| compound | symmetry | system | functional | remark | result |
|---|---|---|---|---|---|
| C₃Si₂Ta | I4̄m2 | - | AM05 | - | computed band gap 0.00 eV |
| Cu2SiO3 | Cmc21 | +1.6% biaxial strain in the (100) plane, other dimensions held | rVV10 | - | mean distance to the nearest neighbour 1.741 Å; shortest distance from Cu to its first shell of neighbours 1.916 Å; longest distance from Cu to its first shell of neighbours 1.916 Å |
| BiNa₂Rb | Fm3̄m | - | r2SCAN+D3(BJ) | - | volume 31.0 Å³/atom |
| ordered Cd₀.₂Zn₀.₈Se₀.₈Te₀.₂ | R3m | - | Stillinger-Weber (force field) | without LO-TO splitting | highest zone-center phonon 326 cm-1 |
| SiGe7 | R3 | - | DFT (r2SCAN) | - | formation energy 0.18 eV/atom |
| ordered Mg₀.₂Cd₀.₈Se₀.₂Te₀.₈ | Imm2 | - | hybrid DFT (HSE06) | - | computed smallest direct gap 1.670 eV |
| O₆SnSr₂Ti | I4/m | - | RPA@r2SCAN | - | formation energy -2.96 eV/atom |
| Ba5OSe4 | Immm | - | DFT (PBEsol) | without LO-TO splitting | highest zone-center phonon 225 cm-1 |